First-principles data

Q: What does HSE06 give for La on Hf's site next to a vacancy of O in monoclinic HfO2 (P21/c) (charge 0, spin 1/2, on the O site with 3 Hf at a mean 2.08 Å, about C1 symmetry)?
A: The total spin population on the Hf atoms is 0.49 electrons, the total spin population on the La atoms is 0.20 electrons and the total spin population on the O atoms is 0.31 electrons.

Q: What does HSE06 give for P on Si's site in HfSiO4 (I41/amd) (charge 0, spin 1/2, about C2 symmetry) (remark: this charge is never the stable one)?
A: The total spin population on the Hf atoms is 0.04 electrons, the total spin population on the O atoms is 0.47 electrons, the total spin population on the P atoms is 0.48 electrons and the total spin population on the Si atoms is 0.01 electrons.

Q: What does r²SCAN on HSE06 geometries give for an oxygen–zirconium divacancy (VO–VZr) in ordered Hf0.5Zr0.5O2 (Pc) (polar orthorhombic phase, Hf and Zr in alternate (001) planes, charge -3, spin 1/2, on the O site with 1 Hf and 2 Zr at a mean 2.11 Å, about C1 symmetry)?
A: The total spin population on the Hf atoms is 0.34 electrons, the total spin population on the O atoms is 0.35 electrons and the total spin population on the Zr atoms is 0.31 electrons.